First-principles data

Crystal; System; Method; Remark; Result
As dangling bond (backed by two Ga and one As) with O in place of the As near the interface of Al2O3 on As-terminated GaAs(001); bottom As-terminated (001) GaAs/Al2O3 interface #2, site 1.2 Å into GaAs; HISS; "one site in one model; one charge is only metastable; the defect moves or rebonds away from this site; the same calculation in HSE06 missed its lab check"; +2/+1 trap level above the GaAs valence band edge -0.37 eV
V_As defect in the vicinity of the interface between HfO2 and the Ga-terminated (001) surface of GaAs; distance into GaAs from interface 1 of 4.7 Å, interface 1 being the upper (001) face of GaAs with cation termination, against HfO2, neighbours 4 Ga; TASK; "one site in one model; a metastable level in HSE06; the defect moves or rebonds away from this site; not converged with the cell's size; the same calculation in HSE06 missed its lab check"; "-1/-2 trap level above the GaAs valence band edge 1.18 eV; -2/-3 trap level above the GaAs valence band edge 0.63 eV"
an As vacancy near the interface of pseudomorphic Al0.25Ga0.75As on GaAs(001); 0.7 Å into the GaAs from interface 1, at a site bonded to 4 Ga; TASK; "one site in one model; the same calculation in HSE06 missed its lab check"; +1/-1 trap level above the GaAs valence band edge 0.62 eV